Computed values

a-InGaZnO4, Zn atom (bonded to 5 O; 4.00 Å from the defect) at interstitial H (charge -1; as a hydroxyl; nearest metals Zn at 2.6 Å, Zn at 2.7 Å, In at 2.7 Å, Ga at 3.1 Å and Ga at 3.3 Å)
functional: r²SCAN
remark: not checked against measurements; a learned potential made the glass; metals trap two of the electrons, and in HSE06 such forms are almost never as stable as charge +1; includes a lasting rearrangement of the glass; without the cell's charged background, about 0.2 eV higher per unit of positive charge; with the core hole its sign may differ
Zn 1s XPS binding energy shift (initial-state approximation) referenced to the mean of all Zn sites in the defect-free film: 0.01 eV
initial-state ΔBE(Zn 1s) vs. the same atom without the defect: 0.04 eV